DFT results

According to SevenNet-l3i5 (machine-learned potential), AlScSiO (R-3m) has an elastic stiffness c44 of 62.02 GPa, a Poisson's ratio (Voigt–Reuss–Hill average) of 0.347, a polycrystalline longitudinal sound velocity of 6.386 km/s, a polycrystalline transverse sound velocity of 3.088 km/s and a Debye temperature ΘD from the average sound velocity of 409.6 K.